Ni2AlSi in P63/mmc was studied in DFT-r2SCAN, where its average volume per atom equals 12 A^3/atom.
Zr2MoCN in Pmma, No. 51 was studied in DFT-r2SCAN, where its B0 equals 247 GPa.
CaHf2O5 in Cmcm (ion: Cu, by: interstitial, directions: 1) was studied in r2SCAN (on a learned potential's structures, which DFT didn't relax again where its forces were small, with any size correction from that potential's own relaxations), where its lowest energy barrier for long-range migration of interstitial Cu equals 1.12 eV.
The (001) surface of Sc9Hf11C4N16 in C2/m was studied in the study of adsorption in HSE06+D4 (starting from r2SCAN's structures), where its hydrogen adsorption energy E_ads at the HSE06-D4 level equals 0.33 eV.
Within DFT-r2SCAN, LaSc18Hf5N24 in P-3m1, No. 164 is found to have a formation energy from the elements of -2.1 eV/atom.
Hg2CdTeS2 in Cc, No. 9 was studied in r2SCAN+rVV10, where its formation energy from the elements equals -0.3 eV/atom.
Within DFT-r2SCAN, Sc4Zr3Ta4C8 in C2/m, No. 12 is found to have a crystallographic density Dx of 7.38 g/cm3, an energy above the lowest-energy combination of other phases of 93 meV/atom, an atomization energy per atom of 7.35 eV/atom and a DOS at the Fermi level of 0.40 per eV per atom.
A substitutional Zn impurity at the Ga site in LiAgGa2O4 in P-3m1, No. 164 was studied in the study of a defect (r2SCAN, against HSE06's band edges, with one trapped carrier's self-interaction removed), where its defect formation energy (DFE) with EF at the center of the band gap, under defect-favoring growth conditions equals 0.54 eV.
Within r2SCAN+rVV10, PbS in C2/m is found to have a crystallographic density Dx of 6.52 g/cm3, an energy above the lowest-energy combination of other phases of 73 meV/atom and an atomization energy per atom of 3.67 eV/atom. As measured, PbS (Fm-3m) has a cohesive energy of 570 kJ/mol (heats of formation). As measured, PbS (phase not stated) has a density of 7.5 g/cm³ (cubic).
Within HSE06+MBD-FI (on r2SCAN+rVV10's structures), TiVSe4 in P2/m (scheme: MBD-FI, parts: layers) is found to have an interlayer binding energy (HSE06+MBD-FI) of 19.8 meV/Å^2.
Within r2SCAN+rVV10, Rb2MgHfS4 in P2/c, No. 13 is found to have a total magnetic moment per atom of 0.0 μB/atom.
HgMoTe2 in P63/mmc, No. 194 (elements: metals) was studied in r2SCAN+rVV10, where its lowest antisite pair formation energy equals 1.65 eV.